Simulation summary

r2SCAN-L run on Mg₂SSe₂Te₃Zn₄ (No. 6) (remark: doubtful: it includes the strain energy of another functional's geometry) finished: mixing enthalpy with respect to Pm Zn₆SSe₂Te₃ and Pm Mg₆SSe₂Te₃ = 13.29 meV/atom